First-principles data

Σ3 asymmetric [1-10] tilt GB with boundary planes (552) and (112) in CsCl-type RhAl by GGA-PBEsol (remark: not checked against measurements) => GB energy 1.602 J/m²
Σ17(223)[1-10] STGB in fcc Ir by GGA-PBEsol (remark: the same calculation in r2SCAN missed its lab check) => GB energy 1.504 J/m²